Calculated properties

Mn3Sn2Se2 (R-3m), Sb substituting for Sn (12-fold site), 1 in 8
functional: r²SCAN
density of states N(E) averaged over approximately E_F ± 0.4 eV: 0.578 states/eV per atom
spin polarization near the Fermi level: -2.65 %
net μ_spin per cell: 31.96 Bohr magnetons
highest spin moment of any atom: 2.890 Bohr magnetons

triclinic TiSn2S2SeTe3 (P1)
functional: MS-B86bl
density of states N(E) averaged over approximately E_F ± 0.4 eV: 0.424 states/eV per atom

tetragonal AuCu4 (I4/mmm), (110)-oriented surface, 7.7 Å thick
functional: r2SCAN+D4
electron work function: 4.78 eV

orthorhombic SiGe (Fmmm), (010)-oriented surface, H-terminated 14.3 Å slab
functional: HSE
calculated lowest direct bandgap: 1.092 eV